## zinc blende GeSi, antimony at the germanium position (SbGe), ordered approximant, net defect charge +1 e, 1×10²⁶ defects/m³, e-ph scattering omitted
r2SCAN + T-matrix and Boltzmann transport results
remark: this method missed its lab check on dopants that give free carriers; the real, disordered material conducts heat much less well
mean inverse phonon lifetime at 0.5 THz from defect-induced force-constant changes alone: 0.00033 ns⁻¹
mean inverse phonon lifetime at 1 THz from defect-induced force-constant changes alone: 0.0060 ns⁻¹
mean inverse phonon lifetime at 1.5 THz from defect-induced force-constant changes alone: 0.041 ns⁻¹
mean inverse phonon lifetime at 2 THz from defect-induced force-constant changes alone: 0.22 ns⁻¹
mean inverse phonon lifetime at 3 THz from defect-induced force-constant changes alone: 5.0 ns⁻¹
mean inverse phonon lifetime at 4 THz from defect-induced force-constant changes alone: 4.1 ns⁻¹

## interstitial carbon within the layer of free-standing single-layer 1T-PtSe2
hybrid DFT (HSE06) results
remark: the same atoms are lower as another defect; not checked against measurements
binding energy of the free neutral atom to the sheet (positive if bound): 3.65 eV